Calculated properties

PET-OMat-S (machine-learned potential) predicts that orthorhombic TaNbCN (Pmma) (1 + 1 superlattice) has a bulk modulus K of 306 GPa.
DFT (r2SCAN) predicts that monoclinic InGaAl2O6 (indium gallium aluminum oxide) (Cm) (1 + 1 superlattice) has a hole effective mass mh* harmonically averaged over directions of 3.229 mₑ.
PBE+D3(BJ) gives HfSn3Se8 (Cm) an average bond length from Se to its 3 closest atoms of 2.720 Å.
revPBE predicts that ScInN2 (P3m1) (4 + 4 superlattice) has a conduction-band effective mass of 0.21 mₑ.
r2SCAN+rVV10 predicts that 3R-MoSSe has a cell volume per atom of 19.3 Å³/atom.
DFT (PBEsol) gives rhombohedral Pb2CGe (R3m) an E_form of 1.01 eV/atom.
HSE06@PBE gives a freestanding sheet of MoSeTe (two layers, parallel, Te over Mo) (remark: doubtful) a VBM depth below vacuum of 5.59 eV.
DFT-LDA gives wolframite-type ScTaO4 (P2/c) a cell volume per atom of 11.2 Å³/atom.